{"compound": "trigonal InAlN2", "space_group": "No. 156", "system": "+1.5% uniaxial strain along [0001]", "method": "HSE06@PBE", "calculated bandgap energy [eV]": 1.95, "experiment": "Al0.5In0.5N (alloy, wurtzite, P63mc): optical gap = 2.56 eV (film, sputtered on sapphire, degenerate n-type 10^20-10^21 cm-3, Burstein-Moss shifted)"}
{"compound": "orthorhombic SiAsCl", "space_group": "No. 46", "system": "at 1.5 GPa", "method": "r²SCAN+D3(BJ)", "calculated bandgap energy [eV]": 1.00}
{"compound": "CaIn2Si2", "space_group": "P4mm", "system": "+2% biaxial strain in the (001) plane", "method": "r²SCAN", "calculated bandgap energy [eV]": 0.00}
{"compound": "monoclinic CdCrTe2", "space_group": "No. 8", "method": "PBE", "remark": "not the ground state", "calculated bandgap energy [eV]": 0.00}